Relaxed structures from a DFT study of the etch step *GaBr2 + Br2(g) → *GaBr2-Br + Br (on 1 P), where Br is shared with Ga (Br2 splitting its Br-Br bond; once the site has reacted with 2 Br2) on bare GaP(110)

They can include metastable forms, forms that only their symmetry keeps from distorting, and reference structures, such as a clean host or a free molecule. Many lattices were held, and may come from another functional. Learned potentials proposed many of the starting structures, and made any amorphous part.

A slab (4 Br, 30 Ga and 30 P atoms), relaxed in r2SCAN+rVV10 with the first 24 atoms held:
64
Lattice="11.5331 0 0 0 10.8735 0 0 0 27.5" pbc="T T F"
P 1.923 1.507 6
P 5.767 1.509 6
P 9.61 1.507 6
P 1.922 6.945 6.001
P 5.767 6.945 6
P 9.611 6.945 6.001
Ga 0 0.376 6.609
Ga 3.845 0.375 6.609
Ga 7.688 0.375 6.609
Ga 0 5.812 6.609
Ga 3.845 5.813 6.609
Ga 7.689 5.813 6.609
Ga 1.923 2.694 8.055
Ga 5.767 2.695 8.055
Ga 9.611 2.694 8.055
P 0 4.058 8.123
P 3.844 4.06 8.124
P 7.689 4.06 8.124
Ga 1.922 8.131 8.055
Ga 5.767 8.131 8.055
Ga 9.611 8.131 8.055
P 0 9.496 8.125
P 3.844 9.496 8.125
P 7.689 9.496 8.125
P 1.94 1.33 10.013
P 5.746 1.33 10.014
P 9.609 1.355 10.04
Ga 0.014 5.462 10.03
Ga 3.844 5.482 10.031
Ga 7.673 5.464 10.029
P 9.61 6.82 10.045
P 1.927 6.862 10.075
P 5.759 6.861 10.074
Ga 3.843 10.775 10.121
Ga 7.689 10.858 10.059
Ga 11.528 10.858 10.058
Ga 1.947 2.735 11.881
Ga 5.739 2.733 11.884
P 7.688 4.039 11.909
P 11.529 4.039 11.91
Ga 9.608 2.681 11.997
P 3.843 4.093 11.97
P 7.67 9.45 11.975
P 0.016 9.453 11.975
Ga 9.61 8.073 12.071
Ga 2.056 8.211 12.086
Ga 5.628 8.21 12.085
P 3.843 9.736 12.187
Ga 7.821 0.267 13.507
Ga 11.4 0.271 13.506
Ga 0.025 5.732 13.492
Ga 7.648 5.733 13.486
Ga 3.838 5.832 13.534
P 1.847 1.505 13.961
P 5.84 1.501 13.962
P 9.609 1.541 14.139
P 9.603 6.841 14.097
P 1.898 6.932 14.088
P 5.779 6.933 14.087
Ga 3.843 0.806 15.212
Br 1.041 3.156 15.276
Br 6.647 3.151 15.278
Br 3.837 9.47 15.82
Br 3.842 2.076 17.147

A slab (6 Br, 30 Ga and 30 P atoms), relaxed in r2SCAN+rVV10 with the first 24 atoms held:
66
Lattice="11.5331 0 0 0 10.8735 0 0 0 27.5" pbc="T T F"
P 1.923 1.507 6
P 5.767 1.509 6
P 9.61 1.507 6
P 1.922 6.945 6.001
P 5.767 6.945 6
P 9.611 6.945 6.001
Ga 0 0.376 6.609
Ga 3.845 0.375 6.609
Ga 7.688 0.375 6.609
Ga 0 5.812 6.609
Ga 3.845 5.813 6.609
Ga 7.689 5.813 6.609
Ga 1.923 2.694 8.055
Ga 5.767 2.695 8.055
Ga 9.611 2.694 8.055
P 0 4.058 8.123
P 3.844 4.06 8.124
P 7.689 4.06 8.124
Ga 1.922 8.131 8.055
Ga 5.767 8.131 8.055
Ga 9.611 8.131 8.055
P 0 9.496 8.125
P 3.844 9.496 8.125
P 7.689 9.496 8.125
P 1.94 1.31 10.007
P 5.738 1.311 9.997
P 9.611 1.348 10.041
Ga 0.022 5.474 10.01
Ga 3.852 5.495 10.026
Ga 7.66 5.482 10.011
P 9.609 6.816 10.033
P 1.925 6.867 10.079
P 5.761 6.882 10.079
Ga 3.841 10.757 10.126
Ga 7.688 10.847 10.071
Ga 11.519 10.836 10.098
Ga 2.015 2.758 11.828
P 0.016 4.012 11.849
P 7.703 3.994 11.814
Ga 5.768 2.662 11.898
P 3.899 4.11 11.947
Ga 9.626 2.632 12.028
Ga 9.6 8.141 11.988
P 7.658 9.498 12.04
Ga 2.012 8.219 12.085
Ga 5.633 8.229 12.093
P 11.531 9.499 12.075
P 3.817 9.723 12.197
Ga 7.732 0.42 13.519
Ga 7.392 5.452 13.541
Ga 0.244 5.554 13.538
Ga 3.836 5.823 13.535
Ga 11.389 0.207 13.818
P 9.562 6.502 13.797
P 1.814 1.575 13.901
P 5.716 1.509 13.972
P 5.761 6.936 14.11
P 1.929 6.962 14.135
P 9.577 1.593 14.155
Br 1.059 3.313 15.217
Br 6.513 3.325 15.212
Br 9.443 7.839 15.575
Ga 2.844 0.398 15.75
Br 4.235 9.45 15.763
Br 0.563 10.188 16.071
Br 3.351 1.796 17.498

A slab (6 Br, 30 Ga and 30 P atoms), relaxed in r2SCAN+rVV10 with the first 24 atoms held:
66
Lattice="11.5331 0 0 0 10.8735 0 0 0 27.5" pbc="T T F"
P 1.923 1.507 6
P 5.767 1.509 6
P 9.61 1.507 6
P 1.922 6.945 6.001
P 5.767 6.945 6
P 9.611 6.945 6.001
Ga 0 0.376 6.609
Ga 3.845 0.375 6.609
Ga 7.688 0.375 6.609
Ga 0 5.812 6.609
Ga 3.845 5.813 6.609
Ga 7.689 5.813 6.609
Ga 1.923 2.694 8.055
Ga 5.767 2.695 8.055
Ga 9.611 2.694 8.055
P 0 4.058 8.123
P 3.844 4.06 8.124
P 7.689 4.06 8.124
Ga 1.922 8.131 8.055
Ga 5.767 8.131 8.055
Ga 9.611 8.131 8.055
P 0 9.496 8.125
P 3.844 9.496 8.125
P 7.689 9.496 8.125
P 1.935 1.315 10.002
P 5.735 1.3 9.998
P 9.618 1.342 10.035
Ga 0.028 5.473 10.014
Ga 3.849 5.499 10.022
Ga 7.665 5.485 10.005
P 9.616 6.816 10.034
P 1.928 6.872 10.083
P 5.762 6.883 10.083
Ga 3.828 10.757 10.123
Ga 7.696 10.848 10.075
Ga 11.526 10.827 10.107
Ga 5.734 2.719 11.839
P 7.702 3.982 11.797
Ga 1.977 2.727 11.853
P 0.006 4.019 11.858
P 3.854 4.111 11.944
Ga 9.633 2.616 12.023
Ga 9.634 8.132 11.997
P 7.672 9.473 12.039
Ga 2.005 8.221 12.1
Ga 5.631 8.221 12.108
P 0.012 9.514 12.09
P 3.823 9.724 12.193
Ga 7.412 5.477 13.493
Ga 3.834 5.821 13.537
Ga 7.878 0.326 13.561
Ga 0.261 5.538 13.571
P 9.566 6.488 13.8
P 1.884 1.551 13.909
P 5.876 1.577 13.941
Ga 11.471 0.108 13.968
P 9.661 1.588 14.146
P 5.765 6.921 14.118
P 1.939 6.966 14.153
Ga 3.846 0.909 15.2
Br 1.119 3.273 15.229
Br 6.66 3.31 15.218
Br 9.313 7.739 15.61
Br 4.215 9.58 15.761
Br 0.362 10.079 16.077
Br 3.874 2.173 17.138

A slab (6 Br, 30 Ga and 30 P atoms), relaxed in r2SCAN+rVV10 with the first 24 atoms held:
66
Lattice="11.5331 0 0 0 10.8735 0 0 0 27.5" pbc="T T F"
P 1.923 1.507 6
P 5.767 1.509 6
P 9.61 1.507 6
P 1.922 6.945 6.001
P 5.767 6.945 6
P 9.611 6.945 6.001
Ga 0 0.376 6.609
Ga 3.845 0.375 6.609
Ga 7.688 0.375 6.609
Ga 0 5.812 6.609
Ga 3.845 5.813 6.609
Ga 7.689 5.813 6.609
Ga 1.923 2.694 8.055
Ga 5.767 2.695 8.055
Ga 9.611 2.694 8.055
P 0 4.058 8.123
P 3.844 4.06 8.124
P 7.689 4.06 8.124
Ga 1.922 8.131 8.055
Ga 5.767 8.131 8.055
Ga 9.611 8.131 8.055
P 0 9.496 8.125
P 3.844 9.496 8.125
P 7.689 9.496 8.125
P 1.942 1.315 10.006
P 5.753 1.32 10.013
P 9.605 1.344 10.024
Ga 0.012 5.487 10.007
Ga 3.851 5.482 10.028
Ga 7.667 5.46 10.032
P 9.602 6.826 10.045
P 1.935 6.869 10.074
P 5.762 6.866 10.075
Ga 3.853 10.771 10.134
Ga 7.691 10.838 10.081
Ga 11.525 10.854 10.056
Ga 1.932 2.761 11.831
Ga 5.744 2.693 11.9
P 7.68 4.023 11.906
P 11.519 4.046 11.85
P 3.851 4.067 11.95
Ga 9.608 2.677 11.961
P 0.014 9.456 11.986
P 7.681 9.47 12.015
Ga 9.6 8.073 12.076
Ga 2.06 8.215 12.087
Ga 5.66 8.205 12.093
P 3.861 9.726 12.21
Ga 11.341 0.304 13.478
Ga 0.024 5.698 13.457
Ga 7.658 5.715 13.483
Ga 3.833 5.796 13.506
Ga 7.861 0.124 13.758
P 1.771 1.581 13.921
P 5.838 1.448 13.973
P 9.6 1.616 14.086
P 9.619 6.809 14.088
P 1.896 6.897 14.062
P 5.766 6.884 14.07
Ga 3.757 0.961 15.126
Br 0.988 3.234 15.244
Br 6.609 3.106 15.304
Br 3.207 9.599 15.968
Br 8.238 9.819 15.993
Br 5.779 9.622 16.346
Br 3.775 2.115 17.136

A slab (6 Br, 30 Ga and 30 P atoms), relaxed in r2SCAN+rVV10 with the first 24 atoms held:
66
Lattice="11.5331 0 0 0 10.8735 0 0 0 27.5" pbc="T T F"
P 1.923 1.507 6
P 5.767 1.509 6
P 9.61 1.507 6
P 1.922 6.945 6.001
P 5.767 6.945 6
P 9.611 6.945 6.001
Ga 0 0.376 6.609
Ga 3.845 0.375 6.609
Ga 7.688 0.375 6.609
Ga 0 5.812 6.609
Ga 3.845 5.813 6.609
Ga 7.689 5.813 6.609
Ga 1.923 2.694 8.055
Ga 5.767 2.695 8.055
Ga 9.611 2.694 8.055
P 0 4.058 8.123
P 3.844 4.06 8.124
P 7.689 4.06 8.124
Ga 1.922 8.131 8.055
Ga 5.767 8.131 8.055
Ga 9.611 8.131 8.055
P 0 9.496 8.125
P 3.844 9.496 8.125
P 7.689 9.496 8.125
P 1.934 1.316 10.003
P 5.734 1.303 10
P 9.617 1.343 10.035
Ga 0.03 5.471 10.016
Ga 3.846 5.495 10.024
Ga 7.663 5.481 10.007
P 9.615 6.812 10.031
P 1.929 6.872 10.085
P 5.76 6.878 10.08
Ga 3.829 10.758 10.123
Ga 7.694 10.85 10.073
Ga 11.526 10.828 10.107
Ga 5.729 2.717 11.845
P 7.698 3.982 11.804
Ga 1.973 2.722 11.859
P 0.003 4.018 11.86
P 3.85 4.109 11.946
Ga 9.628 2.618 12.021
Ga 9.634 8.135 11.985
P 7.669 9.469 12.03
Ga 2.006 8.223 12.104
Ga 5.628 8.218 12.099
P 0.011 9.515 12.091
P 3.824 9.725 12.194
Ga 7.873 0.322 13.55
Ga 7.411 5.486 13.492
Ga 3.83 5.82 13.539
Ga 0.256 5.545 13.565
P 9.565 6.498 13.793
P 1.883 1.545 13.912
P 5.867 1.563 13.943
Ga 11.466 0.11 13.968
P 9.653 1.586 14.143
P 5.761 6.925 14.116
P 1.935 6.967 14.156
Ga 3.84 0.884 15.201
Br 1.128 3.268 15.23
Br 6.645 3.297 15.22
Br 9.327 7.781 15.582
Br 4.2 9.555 15.761
Br 0.358 10.098 16.085
Br 3.873 2.137 17.145

A slab (6 Br, 30 Ga and 30 P atoms), relaxed in r2SCAN+rVV10 with the first 24 atoms held:
66
Lattice="11.5331 0 0 0 10.8735 0 0 0 27.5" pbc="T T F"
P 1.923 1.507 6
P 5.767 1.509 6
P 9.61 1.507 6
P 1.922 6.945 6.001
P 5.767 6.945 6
P 9.611 6.945 6.001
Ga 0 0.376 6.609
Ga 3.845 0.375 6.609
Ga 7.688 0.375 6.609
Ga 0 5.812 6.609
Ga 3.845 5.813 6.609
Ga 7.689 5.813 6.609
Ga 1.923 2.694 8.055
Ga 5.767 2.695 8.055
Ga 9.611 2.694 8.055
P 0 4.058 8.123
P 3.844 4.06 8.124
P 7.689 4.06 8.124
Ga 1.922 8.131 8.055
Ga 5.767 8.131 8.055
Ga 9.611 8.131 8.055
P 0 9.496 8.125
P 3.844 9.496 8.125
P 7.689 9.496 8.125
P 1.942 1.31 10.019
P 5.769 1.303 9.972
P 9.592 1.336 10.022
Ga 3.852 5.505 10.01
Ga 7.673 5.473 10.03
Ga 11.524 5.482 10.009
P 9.603 6.847 10.067
P 1.916 6.867 10.116
P 5.765 6.873 10.069
Ga 3.86 10.775 10.121
Ga 7.695 10.816 10.068
Ga 11.513 10.847 10.091
P 11.501 3.962 11.796
Ga 5.805 2.627 11.884
Ga 1.976 2.745 11.857
P 3.919 4.029 11.859
P 7.68 4.049 11.891
Ga 9.554 2.632 11.988
Ga 2.025 8.366 12.047
P 7.681 9.481 12.037
Ga 9.625 8.086 12.12
Ga 5.657 8.226 12.068
P 11.506 9.546 12.081
P 3.875 9.755 12.205
Ga 7.627 0.419 13.502
Ga 11.415 5.479 13.492
Ga 4.094 5.653 13.46
Ga 7.674 5.689 13.52
P 1.947 6.606 13.734
Ga 11.273 0.274 13.797
P 5.552 1.401 13.886
P 1.679 1.664 13.982
P 9.452 1.632 14.128
P 5.823 6.955 14.108
P 9.634 6.791 14.151
Br 6.153 3.196 15.22
Br 0.86 3.407 15.233
Ga 2.567 0.482 15.912
Br 1.85 6.965 15.925
Br 4.134 9.69 15.873
Br 0.315 10.202 16.061
Br 2.843 1.835 17.737
